mBEEF gives NiO (space group R-3m) (-3% uniaxial strain along [1-100]) a net spin moment of 0.0 μB/atom.

r2SCAN+SOC predicts that TiTe2 (space group I4/mmm) has a net spin moment of 0.5 μB/atom.